{"compound": "V6GeP", "space_group": "Pm-3", "method": "r2SCAN meta-GGA", "calculated VBM–CBM gap [eV]": 0.00}
{"compound": "ordered LaPd2Sn0.5Si1.5", "space_group": "P-4m2", "method": "r2SCAN meta-GGA", "calculated VBM–CBM gap [eV]": 0.00}
{"compound": "MoIr3", "space_group": "Pmmn", "method": "r2SCAN meta-GGA", "calculated VBM–CBM gap [eV]": 0.00}
{"compound": "PdSb2O6", "space_group": "P42/mnm", "method": "HSE06 hybrid DFT", "calculated VBM–CBM gap [eV]": 1.16}
{"compound": "C6H7BrO3", "space_group": "P212121", "method": "HSE06 hybrid DFT", "calculated VBM–CBM gap [eV]": 5.36}
{"compound": "In2SiO5", "space_group": "Pnnm", "method": "HSE06 hybrid DFT", "calculated VBM–CBM gap [eV]": 3.84}
{"compound": "C12H10Li2O6", "space_group": "C2/c", "method": "HSE06 hybrid DFT", "calculated VBM–CBM gap [eV]": 3.14}
{"compound": "ScFeAl4", "space_group": "Pmma", "method": "r2SCAN meta-GGA", "calculated VBM–CBM gap [eV]": 0.00}
{"compound": "V4FeRh4", "space_group": "I4/mmm", "method": "r2SCAN meta-GGA", "calculated VBM–CBM gap [eV]": 0.00}
{"compound": "EuLu2Te4", "space_group": "P2/m", "method": "HSE06 hybrid DFT", "calculated VBM–CBM gap [eV]": 0.82}
{"compound": "C3H7ClN6", "space_group": "C2/m", "method": "HSE06 hybrid DFT", "calculated VBM–CBM gap [eV]": 5.33}
{"compound": "ZrTe3", "space_group": "Cmcm", "method": "r2SCAN+rVV10", "calculated VBM–CBM gap [eV]": 0.00, "experimental value": "ZrTe3 (monoclinic, P21/m): band gap = 0 eV (a metal, no gap)"}